Zn$_2$CuAs$_2$O$_8$ in #2
functional: DFT-r2SCAN
largest spin moment on one atom: 0.667 μB

SnGeO4 in Pmn21
functional: DFT-PBE
mean electron effective mass: 0.18 m_e

ordered Mg$_{0.75}$Zn$_{0.25}$O in #123, -1.5% axial strain in the [001] direction
functional: rigid-ion Morse (force field)
energy relative to the unstrained cell: 1.724 meV/atom
uniaxial stress, positive in tension: -4.024 GPa

Ca3NAs in Pm-3m
functional: MACE-MPA-0 (machine-learned potential)
bulk modulus: 64 GPa

Ge2SeTe, sheet, +2% biaxial strain in its plane
functional: DFT-r2SCAN
hole mass (harmonic mean over directions): 0.223 m_e

Hg$_6$S$_3$Te$_2$Se in #157, using the Cd$_6$S$_3$Te$_2$Se cell parameters
functional: DFT-PBE
lowest optical phonon at the zone centre (negative if imaginary): 16.31 cm⁻¹

GaFeO3 in Pm-3m
functional: DFT-r2SCAN
density of states within about 0.2 eV of the Fermi level: 0.340 states/eV per atom
spin polarisation near the Fermi level: -22.55 %
largest spin moment on one atom: 2.988 μB
experiment: GaFeO3 (Pc2_1n, Pna21): ordered moment = 4.5 μB (for Fe, Fe2 site)

ordered PtSi$_{0.5}$Ge$_{0.5}$ in #26
functional: DFT-PBE
density of states within about 0.2 eV of the Fermi level: 0.233 states/eV per atom

Hg2AsBr in R3m
functional: DFT (LDA)
formation energy: -0.2 eV/atom

EuFe$_{4}$P$_{2}$ in #136
functional: PBE+U
formation energy: -0.5 eV/atom

ordered Sn$_{0.0625}$Ge$_{0.0625}$Si$_{0.875}$ in #111
functional: GFN1-xTB (tight binding)
bulk modulus: 83 GPa

GaIn$_6$Sb$_7$ in #160
functional: DFT-PBE
lattice constant a: 4.652 Å
lattice constant c: 79.76 Å
density: 5.367 g/cm³
mean distance to the nearest neighbour: 2.832 Å
shortest distance from Ga to its first shell of neighbours: 2.702 Å
longest distance from Ga to its first shell of neighbours: 2.799 Å